Q: What does r²SCAN+D3(BJ)-ATM give for the (100) surface of YZn2Ga2 [I4/mmm] (10.1 Å film)?
A: The work function φ is 4.2 eV.

Task: estimate the r2SCAN meta-GGA result for a (10-11) thin film of Cr2Rh2C (about 9 Å thick (on the ordered crystal's own axes)) (remark: doubtful).
Answer: work function φ 4.5 eV

Task: estimate the DFT-LDA result for the (001) rutile VO2 surface (4.2 Å film) (remark: doubtful: the result may owe much to the strain of another method's geometry).
Answer: work function φ 5.2 eV
Experimentally, VO2 (P21/c) has a work function of 4.81 eV.

Task: estimate the EV93 result for the (110) surface of Ti3IrO [Cmcm] (11.4 Å film) (remark: doubtful: the cells may differ in a second way, such as a distortion that only some of them made, so their differences needn't come from the stated change).
Answer: work function φ 3.1 eV

Q: What does r²SCAN+SOC give for the (001) PtSbAs surface [P2_1/c] (12.5 Å film)?
A: The work function φ is 4.9 eV.

Task: estimate the DFT (PBEsol) result for the (100) MnCoSn4 surface [I422] (9.6 Å film).
Answer: work function φ 4.3 eV

Q: What does r2SCAN meta-GGA give for the (101) Sc5Co4Ga surface [P4/mmm] (9.2 Å film) (remark: doubtful)?
A: The work function φ is 3.6 eV.

Q: What does r2SCAN meta-GGA give for the (100) surface of V3Ru4Ni [I4/mmm] (8.4 Å film)?
A: The work function φ is 4.8 eV.

Task: estimate the optB88-vdW result for the (001) ordered Sr0.7Ca0.3 surface [P-1] (10.2 Å film).
Answer: work function φ 2.7 eV

Q: What does HSE06 hybrid DFT give for the (100) Ca2Pd3 surface [P4/mbm] (14.0 Å film)?
A: The work function φ is 3.0 eV.

Q: What does HSE06 hybrid DFT give for the (110) CoNiCu3Al5 surface [P4mm] (8.2 Å film) (remark: doubtful)?
A: The work function φ is 4.7 eV.

Task: estimate the DFT (PBEsol) result for the (110) La6CN2 surface [P-1] (12.4 Å film) (remark: doubtful: the cells may differ in a second way, such as a distortion that only some of them made, so their differences needn't come from the stated change).
Answer: work function φ 2.6 eV

Task: estimate the HISS result for the (001) Hf3CoGe2 surface [Pnma] (15.4 Å film).
Answer: work function φ 4.3 eV

Q: What does DFT (PBEsol) give for the (11-20) Y2PtTe surface [R-3m] (6.1 Å film)?
A: The work function φ is 3.3 eV.

Task: estimate the mBEEF result for the (001) VRh surface [P2/m] (19.5 Å film).
Answer: work function φ 4.8 eV

Q: What does r2SCAN meta-GGA give for the (0001) Au3Cu3Ga surface [P6_3/m] (4.5 Å film)?
A: The work function φ is 4.9 eV.